First-principles data

CH4N2S (P21/c), at p = 2 GPa by rVV10 → mean electron mass 0.94 m_e
ScAlO3 (P63/mmc) by LDA → mean electron mass 0.72 m_e
Cd6S5Te (R3), uniaxial strain ε = +1% along [1-100] by GLLB-SC → mean electron mass 0.15 m_e
C8Br8O2Te2 (P-1) by TM → mean electron mass 8.90 m_e